DFT results

zinc-blende InP (F-43m), Cu on In's site by r²SCAN+rVV10 -> nearest-neighbor Cu-P distance (charge state -1) 2.29 angstrom, displacement of Cu from the lattice site in charge state -1 0.02 angstrom, nearest-neighbor Cu-P distance (charge state -2) 2.29 angstrom, displacement of Cu from the lattice site in charge state -2 0.03 angstrom